Task: estimate the harmonic transition-state theory on optB88-vdW//rev-vdW-DF2 result for the elementary step C2H6_ad → 2 CH3_ad on Si-terminated CoSi2(111) (remark: the same calculation in rev-vdW-DF2 missed its lab check on barriers; only an estimate, as no saddle converged).
Answer: log10 of the forward rate constant in s⁻¹ (200 °C) -11.6, log10 of the forward rate constant in s⁻¹ (300 °C) -7.4, log10 of the forward rate constant in s⁻¹ (400 °C) -4.4, log10 of the backward rate constant in s⁻¹ (300 °C, per site at unit coverages) -8.7 and log10 of the reaction probability per collision from the gas (300 °C) -19.1

Q: What does harmonic transition-state theory on rev-vdW-DF2 give for dissociation of adsorbed Si2H6 into 2 adsorbed SiH3 on Mo(110) at an O precoverage of 10.7 nm⁻² (1.12 nm² surface supercell) (remark: this method missed its lab check on clean surfaces' barriers; the layer rearranges into a higher form than its reference, and a lower one may exist; an adsorbate has partly split; an adsorbed state may be short-lived; it may split as it lands; the layer has a lower arrangement that the search missed)?
A: The log10 of the forward rate constant in s⁻¹ (200 °C) is 6.9, the log10 of the forward rate constant in s⁻¹ (300 °C) is 8.0 and the log10 of the forward rate constant in s⁻¹ (400 °C) is 8.7.

Q: What does harmonic transition-state theory on RPBE//rev-vdW-DF2 give for N(CH3)2 ligand loss, Al(N(CH3)2)F2* → AlF2* + N(CH3)2*, on the Al/Ni-terminated (110) face of NiAl?
A: The log10 of the forward rate constant in s⁻¹ (200 °C) is 4.6, the log10 of the forward rate constant in s⁻¹ (300 °C) is 6.2, the log10 of the forward rate constant in s⁻¹ (400 °C) is 7.3, the log10 of the backward rate constant in s⁻¹ (300 °C, per site at unit coverages) is 12.3 and the log10 of the reaction probability per collision from the gas (300 °C) is -2.8.

Task: estimate the harmonic transition-state theory on RPBE//rev-vdW-DF2 result for *SiCl2CH3 → *SiClCH3 + *Cl on Mo3Si(110) (Si-terminated).
Answer: log10 of the forward rate constant in s⁻¹ (200 °C) 8.6, log10 of the forward rate constant in s⁻¹ (300 °C) 9.3, log10 of the forward rate constant in s⁻¹ (400 °C) 9.9 and log10 of the backward rate constant in s⁻¹ (300 °C, per site at unit coverages) 10.0

Q: What does harmonic transition-state theory on rev-vdW-DF2 give for CH3I(ads) → CH3(ads) + I(ads) on the Ru(0001) surface (remark: this method missed its lab check on barriers)?
A: The log10 of the forward rate constant in s⁻¹ (200 °C) is 9.3, the log10 of the forward rate constant in s⁻¹ (300 °C) is 9.8, the log10 of the forward rate constant in s⁻¹ (400 °C) is 10.1, the log10 of the backward rate constant in s⁻¹ (300 °C, per site at unit coverages) is -6.7 and the log10 of the reaction probability per collision from the gas (300 °C) is 0.0.

Q: What does harmonic transition-state theory on r²SCAN+rVV10//rev-vdW-DF2 give for the reaction SiCl* → Cl* + Si* on Si-terminated hexagonal MoSi2(10-11) (remark: the same calculation in rev-vdW-DF2 missed its lab check on barriers)?
A: The log10 of the forward rate constant in s⁻¹ (200 °C) is 3.7, the log10 of the forward rate constant in s⁻¹ (300 °C) is 5.2, the log10 of the forward rate constant in s⁻¹ (400 °C) is 6.3 and the log10 of the backward rate constant in s⁻¹ (300 °C, per site at unit coverages) is 2.9.

Q: What does harmonic transition-state theory on r²SCAN+rVV10//rev-vdW-DF2 give for Hf(NH2)I* + H* -> Hf(NH2)* + HI* on Hf/N-terminated HfN (100) (remark: the same calculation in rev-vdW-DF2 missed its lab check on barriers; the program warned about an electronic state; close to its periodic image, so may depend on the cell's size; freeing the products takes more than this barrier; probably too high; only an estimate, as no saddle converged; a reactant or product has no intact minimum)?
A: The log10 of the forward rate constant in s⁻¹ (200 °C, per site at unit coverages) is -17.6, the log10 of the forward rate constant in s⁻¹ (300 °C, per site at unit coverages) is -12.1 and the log10 of the forward rate constant in s⁻¹ (400 °C, per site at unit coverages) is -8.2.

Task: estimate the harmonic transition-state theory on RPBE//rev-vdW-DF2 result for CH3C(CH)O(a) → CH3CCH(a) + O(a) on RhAl(110)-Al/Rh.
Answer: log10 of the forward rate constant in s⁻¹ (200 °C) 3.4, log10 of the forward rate constant in s⁻¹ (300 °C) 5.1, log10 of the forward rate constant in s⁻¹ (400 °C) 6.3 and log10 of the backward rate constant in s⁻¹ (300 °C, per site at unit coverages) 0.5

Q: What does harmonic transition-state theory on rev-vdW-DF2 give for the reaction SiF(CH3)2* → SiFCH3* + CH3* on Ir(111) (remark: this method missed its lab check on barriers)?
A: The log10 of the forward rate constant in s⁻¹ (200 °C) is 9.2, the log10 of the forward rate constant in s⁻¹ (300 °C) is 9.7, the log10 of the forward rate constant in s⁻¹ (400 °C) is 10.0 and the log10 of the backward rate constant in s⁻¹ (300 °C, per site at unit coverages) is 4.9.

Task: estimate the harmonic transition-state theory on RPBE//rev-vdW-DF2 result for the reaction Pt(CH2CHCH)* → Pt* + CH2CHCH* on Si-terminated PtSi(011) (axes b < a < c).
Answer: log10 of the forward rate constant in s⁻¹ (200 °C) 11.4, log10 of the forward rate constant in s⁻¹ (300 °C) 11.7, log10 of the forward rate constant in s⁻¹ (400 °C) 11.9 and log10 of the backward rate constant in s⁻¹ (300 °C, per site at unit coverages) 10.5

Task: estimate the harmonic transition-state theory on r²SCAN+rVV10//rev-vdW-DF2 result for the reaction CH3CHCH* → CH3CCH* + H* on Sc/Si-terminated ScSi(010) (axes c < a < b) (remark: the same calculation in rev-vdW-DF2 missed its lab check on barriers; the program warned about an electronic state).
Answer: log10 of the forward rate constant in s⁻¹ (200 °C) 1.4, log10 of the forward rate constant in s⁻¹ (300 °C) 3.5, log10 of the forward rate constant in s⁻¹ (400 °C) 5.0 and log10 of the backward rate constant in s⁻¹ (300 °C, per site at unit coverages) 5.9

Task: estimate the harmonic transition-state theory on rev-vdW-DF2 result for O loss from adsorbed MoO2(NH2) to give MoO(NH2)* and O* on β-Mo2N(001) with Mo/N termination (remark: this method missed its lab check on barriers).
Answer: log10 of the forward rate constant in s⁻¹ (200 °C) 2.6, log10 of the forward rate constant in s⁻¹ (300 °C) 4.4, log10 of the forward rate constant in s⁻¹ (400 °C) 5.7 and log10 of the backward rate constant in s⁻¹ (300 °C, per site at unit coverages) 6.7

Q: What does harmonic transition-state theory on rev-vdW-DF2 give for dissociation of adsorbed Al(CH3)Cl2 into adsorbed Al(CH3)Cl and an adsorbed Cl atom on Al-terminated γ-TiAl(110) (remark: this method missed its lab check on barriers)?
A: The log10 of the forward rate constant in s⁻¹ (200 °C) is 10.7, the log10 of the forward rate constant in s⁻¹ (300 °C) is 11.1, the log10 of the forward rate constant in s⁻¹ (400 °C) is 11.4, the log10 of the backward rate constant in s⁻¹ (300 °C, per site at unit coverages) is 12.2 and the log10 of the reaction probability per collision from the gas (300 °C) is 0.0.

Q: What does harmonic transition-state theory on RPBE//rev-vdW-DF2 give for PH2(ads) → PH(ads) + H(ads) on the Co(0001) surface (remark: the saddle is mainly another motion than the bond's breaking)?
A: The log10 of the forward rate constant in s⁻¹ (200 °C) is 11.3, the log10 of the forward rate constant in s⁻¹ (300 °C) is 11.6, the log10 of the forward rate constant in s⁻¹ (400 °C) is 11.8 and the log10 of the backward rate constant in s⁻¹ (300 °C, per site at unit coverages) is 8.2.

Task: estimate the harmonic transition-state theory on RPBE//rev-vdW-DF2 result for SiCl4(ads) → SiCl3(ads) + Cl(ads) on the Cu(111) surface (remark: the reactant is unbound in this method, so this means little).
Answer: log10 of the forward rate constant in s⁻¹ (200 °C) -0.8, log10 of the forward rate constant in s⁻¹ (300 °C) 1.6 and log10 of the forward rate constant in s⁻¹ (400 °C) 3.3

Q: What does harmonic transition-state theory on r²SCAN+rVV10//rev-vdW-DF2 give for the reaction C6H6* → cyclo[CCHCHCHCHCH]* + H* on Si-terminated C54-TiSi2(111) precovered with 18.4 Si per nm² (1.36 nm² surface supercell) (remark: the same calculation in rev-vdW-DF2 missed its lab check on clean surfaces' barriers; the surface itself rearranges; the layer rearranges into a lower form than its reference; an adsorbed state may be short-lived; the layer is metastable; only an estimate, as no saddle converged)?
A: The log10 of the forward rate constant in s⁻¹ (200 °C) is 8.3, the log10 of the forward rate constant in s⁻¹ (300 °C) is 9.4, the log10 of the forward rate constant in s⁻¹ (400 °C) is 10.1 and the log10 of the backward rate constant in s⁻¹ (300 °C, per site at unit coverages) is -3.0.

Q: What does harmonic transition-state theory on rev-vdW-DF2 give for SiIN(CH3)2* → N(CH3)2* + SiI* on the Si-terminated ZrSi2(021) surface (c < a < b) (remark: this method missed its lab check on barriers)?
A: The log10 of the forward rate constant in s⁻¹ (200 °C) is 7.6, the log10 of the forward rate constant in s⁻¹ (300 °C) is 8.4, the log10 of the forward rate constant in s⁻¹ (400 °C) is 8.9 and the log10 of the backward rate constant in s⁻¹ (300 °C, per site at unit coverages) is 3.0.

Task: estimate the harmonic transition-state theory on RPBE//rev-vdW-DF2 result for the reaction SiH3Cl* → SiH3* + Cl* on Si-terminated TaSi2(10-12) (remark: it probably has a faster way to split).
Answer: log10 of the forward rate constant in s⁻¹ (200 °C) 9.7, log10 of the forward rate constant in s⁻¹ (300 °C) 10.2, log10 of the forward rate constant in s⁻¹ (400 °C) 10.5, log10 of the backward rate constant in s⁻¹ (300 °C, per site at unit coverages) 6.8 and log10 of the reaction probability per collision from the gas (300 °C) -5.1

Task: estimate the harmonic transition-state theory on optB88-vdW//rev-vdW-DF2 result for the reaction CCHCHC* → CHCHC* + C* on Al-terminated θ-CuAl2(001) (remark: the same calculation in rev-vdW-DF2 missed its lab check on barriers).
Answer: log10 of the forward rate constant in s⁻¹ (200 °C) 1.0, log10 of the forward rate constant in s⁻¹ (300 °C) 3.2, log10 of the forward rate constant in s⁻¹ (400 °C) 4.6 and log10 of the backward rate constant in s⁻¹ (300 °C, per site at unit coverages) 3.9

Task: estimate the harmonic transition-state theory on RPBE//rev-vdW-DF2 result for CH3Cl* dissociation to CH3* + Cl* on Ni-terminated δ-Ni2Si(100) (cell axes ordered b < a < c).
Answer: log10 of the forward rate constant in s⁻¹ (200 °C) 3.7, log10 of the forward rate constant in s⁻¹ (300 °C) 5.2, log10 of the forward rate constant in s⁻¹ (400 °C) 6.3, log10 of the backward rate constant in s⁻¹ (300 °C, per site at unit coverages) -1.5 and log10 of the reaction probability per collision from the gas (300 °C) -8.3

Q: What does harmonic transition-state theory on RPBE//rev-vdW-DF2 give for the reaction Ta(Cp)* → Ta* + (Cp)* on N-terminated ε-TaN(10-11) (remark: the saddle has no imaginary mode on a rigid slab)?
A: The log10 of the forward rate constant in s⁻¹ (200 °C) is -26.4, the log10 of the forward rate constant in s⁻¹ (300 °C) is -19.7, the log10 of the forward rate constant in s⁻¹ (400 °C) is -15.0 and the log10 of the backward rate constant in s⁻¹ (300 °C, per site at unit coverages) is -2.3.

Task: estimate the harmonic transition-state theory on r²SCAN+rVV10//rev-vdW-DF2 result for *AlH(CH3)2Br → *Al(CH3)2Br + *H on Al3Ta(110) (Al-terminated) (remark: the same calculation in rev-vdW-DF2 missed its lab check on barriers).
Answer: log10 of the forward rate constant in s⁻¹ (200 °C) 9.5, log10 of the forward rate constant in s⁻¹ (300 °C) 9.9, log10 of the forward rate constant in s⁻¹ (400 °C) 10.1 and log10 of the backward rate constant in s⁻¹ (300 °C, per site at unit coverages) 9.7

Q: What does harmonic transition-state theory on r²SCAN+rVV10//rev-vdW-DF2 give for Al(CH3)3Cl_ads + Rh(PF3)2_ads → Rh(CH3)(PF3)2_ads + Al(CH3)2Cl_ads over Rh(111) (remark: the same calculation in rev-vdW-DF2 missed its lab check on barriers; a pose with a barely broken bond is lower; a lower path, on which other bonds change too, may exist; only an estimate, as no saddle converged; the slab's lower magnetic state isn't used)?
A: The log10 of the forward rate constant in s⁻¹ (200 °C, per site at unit coverages) is 10.4, the log10 of the forward rate constant in s⁻¹ (300 °C, per site at unit coverages) is 10.5 and the log10 of the forward rate constant in s⁻¹ (400 °C, per site at unit coverages) is 10.7.

Task: estimate the harmonic transition-state theory on r²SCAN+rVV10//rev-vdW-DF2 result for Al(CH3)2F(a) → Al(CH3)2(a) + F(a) on IrAl(110)-Al/Ir (remark: the same calculation in rev-vdW-DF2 missed its lab check on barriers).
Answer: log10 of the forward rate constant in s⁻¹ (200 °C) 0.8, log10 of the forward rate constant in s⁻¹ (300 °C) 3.0, log10 of the forward rate constant in s⁻¹ (400 °C) 4.5, log10 of the backward rate constant in s⁻¹ (300 °C, per site at unit coverages) 11.8 and log10 of the reaction probability per collision from the gas (300 °C) 0.0